First-principles data

DFT (r2SCAN) predicts that Ir substituting for In (6-fold site) in In3Se4 (space group R-3m) (1 in 12) has a density of states within about 0.4 eV of the Fermi energy of 0.217 states/eV per atom.
r2SCAN+rVV10 gives the ruthenium platinum palladium silicide Ru₃PtPd₂Si₃ (space group Pm) a density of states within about 0.4 eV of the Fermi energy of 0.638 states/eV per atom.
DFT-PBEsol predicts that a Zn-on-Al substitution in Ni₅Al intermetallic (space group Cmmm) (1 in every 6 substituted) has a density of states within about 0.4 eV of the Fermi energy of 1.245 states/eV per atom, a spin polarization ratio near the Fermi energy of -26.68 %, a total magnetic moment per cell of 7.87 μB and a maximum local spin moment of 0.312 μB.
DFT-PBEsol predicts that a P-on-Bi substitution (4-fold site) in iridium bismuth oxide IrBi₃O₇ (space group Cmcm) (1 in every 12 substituted) (remark: doubtful: the cell's symmetry or starting geometry may have kept it from a lower structure) has an average nearest-neighbor distance at the 4-coordinate dopant site of 1.636 angstrom and a relative change in mean atomic volume of -2.150 %.
hybrid DFT (HSE06) gives PdPt₃Ni₆ intermetallic (space group Pm) a density of states within about 0.4 eV of the Fermi energy of 0.310 states/eV per atom, a spin polarization ratio near the Fermi energy of -29.27 % and a maximum local spin moment of 1.292 μB.
DFT-PBEsol gives the (100) surface of CaFeIrP2 (space group I-4m2) (7.8 Å film) a density of states within about 0.2 eV of the Fermi energy of 0.668 states/eV per atom.
DFT (r2SCAN) predicts that a 2D sheet of niobium iron selenide NbFeSe₂ (space group P2₁/c) (2 monolayers) has a magnetization M of 0.49 Bohr magnetons per atom.
r2SCAN-L predicts that the (101̄0) surface of niobium iron arsenide Nb₆FeAs₂ (space group P6̄2m) (18.3 Å thick film) has a work function φ of 4.03 eV.
PBEsol+DMFT gives a Fe-on-Al substitution (4-fold site) in theta-alumina (1 in every 16 substituted) a maximum dynamically screened moment of a d shell in the paramagnetic state of 4.673 μB and a largest equal-time local magnetic moment of any d shell of 4.703 μB.
hybrid DFT (HSE06) predicts that the (0001) surface of Mg₂PtAl intermetallic (space group P6₃/mmc) (12.9 Å thick film) (remark: doubtful: it includes the strain energy of another functional's geometry) has a surface energy γ of 0.84 J m⁻².
r2SCAN+D3(BJ)-ATM predicts that Hf substituting for Ti in Ti2NbTa2C5 (space group R-3m) (1 in 8) has a substitution energy E_sub of 0.02 eV.
DFT (r2SCAN) predicts that Al₃B₄EuO₁₂ (space group R32) (remark: doubtful: the run may have ended in a false, metastable or unconverged electronic or spin state) has a density of states within about 0.4 eV of the Fermi energy of 0.234 states/eV per atom and a spin polarization ratio near the Fermi energy of 78.27 %.
hybrid DFT (HSE06) predicts that BiGe₂S₂SbTe₃ (space group Cm) (remark: doubtful: it includes the strain energy of another functional's geometry) has an excess enthalpy over a mechanical mixture of R3m Ge₂Bi₂S₂Te₃ and R3m Ge₂Sb₂S₂Te₃ of -0.711 meV/atom.
DFT (r2SCAN) gives V substituting for Mo in a sheet of MgTeMoO6 (1 in 4) a work function φ of 8.06 eV.
DFT (r2SCAN) predicts that a neutral vacancy on the Al sublattice (site 1 of 3) in Al₇As₄GaSb₄ (space group R3) (vs. pure elements, 32 atoms/cell) has an E_form of 2.34 eV.
DFT (LDA) predicts that an Au-on-Zr substitution in zircon (ZrSiO₄) (1 in every 6 substituted) (remark: doubtful) has a total magnetic moment per cell of 0.001 μB and a maximum local spin moment of 0.000 μB.
DFT (r2SCAN) gives a neutral Te vacancy (site 2 of 3) in Y6GaTe5 (space group C2/m) (36-atom cell) an average outward breathing displacement of the defect's nearest neighbours of -0.087 angstrom and a maximum change in position of a host atom of 0.104 angstrom.
DFT-PBEsol predicts that a neutral Cu vacancy in Ag4CuIn3 (space group P3m1) (32-atom cell) (remark: doubtful) has a density of states within about 0.4 eV of the Fermi energy of 0.292 states/eV per atom.
HISS predicts that S substituting for P in rock-salt ScP (space group Fm-3m) (1 in 27) has a density of states within about 0.4 eV of the Fermi energy of 0.075 states/eV per atom.
DFT (r2SCAN) predicts that AsBi₂Cd₂Ge₂P (space group C2) (remark: doubtful: it includes the strain energy of another functional's geometry) has a formation energy per atom of 0.04 eV per atom.
vdW-DF gives the (100) surface of SrCa₂Ga₂ intermetallic (space group I4/mmm) (12.1 Å thick film) a density of states within about 0.2 eV of the Fermi energy of 0.826 states/eV per atom.
r2SCAN+SOC predicts that a neutral vacancy on the Hg sublattice (next to 3 S and 1 Se) in Hg₃S₂Se (space group Cm) (vs. pure elements, 36 atoms/cell) (remark: doubtful: it includes the strain energy of another functional's geometry) has an E_form of 2.44 eV.
PET-MAD-S 1.6 (machine-learned potential) gives the lanthanum lutetium nitride LaLu₅N₆ (space group C2/m) a G_Hill of 131.7 GPa, a Hill-averaged Young's modulus of 308.0 GPa, an ω_max(Γ) of the simulation cell of 586.0 cm-1, a Poisson's ratio νH in the Hill approximation of 0.170, a polycrystalline longitudinal sound velocity of 5.511 km/s and an isotropic aggregate VS of 3.476 km/s.
DFT (r2SCAN) gives Ti6CuTe2 (space group P-62m) a density of states within about 0.4 eV of the Fermi energy of 0.760 states/eV per atom.